According to DFT (PBEsol), Zr incorporated on the Hf sublattice in Hf2Be17 [R-3m] (1 of 4 replaced) has a DOS within ~0.4 eV of EF of 0.159 states/eV per atom.
According to r2SCAN+SOC, Ta incorporated on the Mo sublattice in FeMoTi6 [I4/mmm] (1 of 4 replaced) has a DOS within ~0.4 eV of EF of 1.359 states/eV per atom.